DFT results

At the LDA level, TaVSn₂ in I4mm (remark: without LO-TO splitting) shows a highest zone-center phonon frequency of 232 cm-1.
According to PBEsol, Nb₁₀SnPb in C2/m (remark: without LO-TO splitting) has a highest zone-center phonon frequency of 244 cm-1.